1. tetragonal Cd2YSnN (cadmium yttrium tin nitride) in #123: DFT-r2SCAN elastic constant C33 190.9 GPa, elastic constant C44 46.97 GPa, Drude plasma energy (mean over directions) 3.562 eV, Drude plasma energy (in the basal plane) 3.776 eV, Drude plasma energy (along c) 3.089 eV, resistivity times mean free path, ρλ (mean over directions) 30.06 10⁻¹⁶ Ω m²
2. tetragonal barium thioaluminate in #97: DFT-PBEsol elastic constant C33 106.6 GPa, elastic constant C44 21.16 GPa, Poisson's ratio (Hill average) 0.257, longitudinal speed of sound in a polycrystal 4.587 km/s, transverse speed of sound in a polycrystal 2.622 km/s, elastic Debye temperature 297.4 K
3. trigonal Ge3S4Se2 in #156: rVV10 elastic constant C33 35.31 GPa, elastic constant C44 8.52 GPa, Poisson's ratio (Hill average) 0.307
4. rhombohedral CsYIn2Br6 (cesium yttrium indium bromide) in #146: DFT-PBEsol elastic constant C33 12.90 GPa, elastic constant C44 4.54 GPa, Poisson's ratio (Hill average) 0.428, longitudinal speed of sound in a polycrystal 1.986 km/s, transverse speed of sound in a polycrystal 0.706 km/s, elastic Debye temperature 70.21 K
5. rhombohedral intermetallic Mg2AuCu3 in #166: DFT-PBEsol elastic constant C33 190.9 GPa, elastic constant C44 37.48 GPa, Drude plasma energy (mean over directions) 6.600 eV, Drude plasma energy (in the basal plane) 6.738 eV, Drude plasma energy (along c) 6.316 eV, resistivity times mean free path, ρλ (mean over directions) 9.213 10⁻¹⁶ Ω m²
6. trigonal TlHgRhI6 (thallium mercury rhodium iodide) in #149: revPBE0 elastic constant C33 11.32 GPa, elastic constant C44 3.38 GPa, Poisson's ratio (Hill average) 0.366, longitudinal speed of sound in a polycrystal 1.727 km/s, transverse speed of sound in a polycrystal 0.795 km/s, elastic Debye temperature 76.25 K
7. tetragonal intermetallic TaW2Mo2 in #139: DFT-PBEsol elastic constant C33 478.3 GPa, elastic constant C44 117.2 GPa, Drude plasma energy (mean over directions) 6.347 eV, Drude plasma energy (in the basal plane) 6.499 eV, Drude plasma energy (along c) 6.031 eV, resistivity times mean free path, ρλ (mean over directions) 11.01 10⁻¹⁶ Ω m²
8. tetragonal Sr2Cu2HgO2Se2 in #139: HISS elastic constant C33 84.09 GPa, elastic constant C44 19.77 GPa, Poisson's ratio (Hill average) 0.337, longitudinal speed of sound in a polycrystal 3.977 km/s, transverse speed of sound in a polycrystal 1.970 km/s, elastic Debye temperature 247.7 K
9. tetragonal CdY2ScN (cadmium yttrium scandium nitride) in #123: DFT-PBEsol elastic constant C33 172.0 GPa, elastic constant C44 67.84 GPa, Drude plasma energy (mean over directions) 2.293 eV, Drude plasma energy (in the basal plane) 2.312 eV, Drude plasma energy (along c) 2.254 eV, resistivity times mean free path, ρλ (mean over directions) 19.49 10⁻¹⁶ Ω m²
10. hexagonal Nb2CSi in #194: DFT-PBEsol elastic constant C33 334.2 GPa, elastic constant C44 197.4 GPa, Poisson's ratio (Hill average) 0.275, longitudinal speed of sound in a polycrystal 7.402 km/s, transverse speed of sound in a polycrystal 4.122 km/s, elastic Debye temperature 571.9 K
11. tetragonal Ba2TiCuN (barium titanium copper nitride) in #123: DFT-PBEsol elastic constant C33 210.5 GPa, elastic constant C44 20.99 GPa, Poisson's ratio (Hill average) 0.281, longitudinal speed of sound in a polycrystal 3.940 km/s, transverse speed of sound in a polycrystal 2.175 km/s, elastic Debye temperature 246.2 K
12. tetragonal LaRu2Sb2 (lanthanum ruthenium antimonide) in #139: DFT-PBEsol elastic constant C33 179.1 GPa, elastic constant C44 54.10 GPa, Drude plasma energy (mean over directions) 3.503 eV, Drude plasma energy (in the basal plane) 2.689 eV, Drude plasma energy (along c) 4.728 eV, resistivity times mean free path, ρλ (mean over directions) 18.62 10⁻¹⁶ Ω m²
13. hexagonal V3C2Si in #194: DFT-PBEsol elastic constant C33 407.1 GPa, elastic constant C44 185.0 GPa, Poisson's ratio (Hill average) 0.257, longitudinal speed of sound in a polycrystal 8.777 km/s, transverse speed of sound in a polycrystal 5.019 km/s, elastic Debye temperature 763.9 K
14. rhombohedral NbAl2C2 (niobium aluminum carbide) in #166: DFT-PBEsol elastic constant C33 308.0 GPa, elastic constant C44 57.21 GPa, Poisson's ratio (Hill average) 0.251, longitudinal speed of sound in a polycrystal 8.078 km/s, transverse speed of sound in a polycrystal 4.657 km/s, elastic Debye temperature 677.1 K
15. rhombohedral Sn2Ge3SiN8 in #160: DFT-PBEsol elastic constant C33 443.4 GPa, elastic constant C44 119.2 GPa, Poisson's ratio (Hill average) 0.252, Vickers hardness (empirical estimate) 19.40 GPa, longitudinal speed of sound in a polycrystal 7.693 km/s, transverse speed of sound in a polycrystal 4.427 km/s
16. tetragonal intermetallic LaYAl2 in #123: DFT-HSE06 elastic constant C33 91.30 GPa, elastic constant C44 61.76 GPa, Poisson's ratio (Hill average) 0.229